Simulation summary

Crystal, Case, Method, Remark, Result
Ca2N contact to single-layer WSSe (S side down), -, r2SCAN+rVV10, -, ideal work of separation (unrelaxed) 1.664 J/m^2; interfacial spacing 2.548 Å; contact work function 3.566 eV; E_vac(with sheet) − E_vac(without sheet) 0.401 eV
Sn substituting for In at the TiN(001)/InP(001) interface, 1.43 × 10¹⁴ atoms per square centimeter, HSE, the Fermi level reaches a band edge; an idealized interface; the same calculation in r2SCAN failed its lab check on Si and Ge, ΦBn 0.11 eV; SBH for holes 1.24 eV
film of amorphous SrZrO3 on GaN, -, r2SCAN with hybrid band edges, a learned potential made the glass; this method failed a lab check: barrier for electrons, conduction-edge offset (SrZrO3 relative to GaN) 1.607 eV
film of tetragonal Ag2BaGeS4(110) on cubic Ar(110), -, r2SCAN+rVV10 with HSE06 band edges, -, hole barrier from Ag2BaGeS4 into Ar 6.42 eV; electron barrier from Ar into Ag2BaGeS4 -2.36 eV
film of amorphous HfxSi1−xO2 (x = 0.6) on GaSb, -, r²SCAN, a learned potential made the glass; this method failed its lab check, gate insulator density ρ_ins 5.675 g/cm³; gate dielectric optical permittivity ε_opt 3.046
tetragonal WSi2(110)/rhombohedral MgTiO3(0001), -, r2SCAN+rVV10, this method failed a lab check: work of separation, ideal work of separation (W_sep) 0.77 J/m^2
RhSb/Ge(110), -, r²SCAN, -, interfacial energy σ 0.47 J/m^2
cubic RuAl(110)/cubic La2O3(110), -, r2SCAN+rVV10, this method failed a lab check: work of separation, ideal work of separation (W_sep) 1.41 J/m^2
Pna21 MgGeN2(100) on F-43m LiZnN(100), -, r2SCAN+rVV10, -, ideal work of separation (W_sep) 1.70 J/m^2; minimum atom–atom distance between film and substrate 1.87 Å; dipole potential step across the interface 0.28 eV
Tc3Al/amorphous ZrO2 stack, -, r²SCAN, a learned potential made the glass; this method failed a lab check: effective work function on HfO₂, WF_eff 4.034 eV
tetragonal ZrO2(001)/orthorhombic NiSi(001), -, r2SCAN+rVV10, this method missed its lab check, static εzz of the film (z along the normal) 18.0
monoclinic ZrO2(110)/graphene, -, r2SCAN+rVV10, this method missed its lab check, film electronic permittivity (out-of-plane) 4.99
Fm-3m LaN(100) on Fm-3m NaI(110), -, r2SCAN+rVV10 with HSE06 band edges, -, hole barrier from LaN into NaI 2.12 eV; electron barrier from NaI into LaN -1.71 eV
amorphous Si1O1.71N0.19 on monolayer MoS2, -, dielectric-dependent PBE0, a learned potential made the glass; this method failed its lab check, calculated forbidden gap width of the dielectric 8.546 eV
"In0.9375Ga0.0625As0.375P0.625–In0.6875Al0.125Ga0.1875As heterointerface, strained to InP (001)", -, HSE06 with spin–orbit coupling, -, electron barrier from In0.9375Ga0.0625As0.375P0.625 into In0.6875Al0.125Ga0.1875As -0.074 eV; hole barrier from In0.9375Ga0.0625As0.375P0.625 into In0.6875Al0.125Ga0.1875As -0.190 eV; calculated band gap of In0.9375Ga0.0625As0.375P0.625 0.971 eV; calculated band gap of In0.6875Al0.125Ga0.1875As 0.708 eV
marcasite-type CuSe2(101)/zircon-type HfSiO4(100) interface, -, r2SCAN+rVV10 with HSE06 band edges, this method failed a lab check: a barrier's change between two metals on one substrate, n-type barrier height 3.57 eV; p-type barrier height 3.72 eV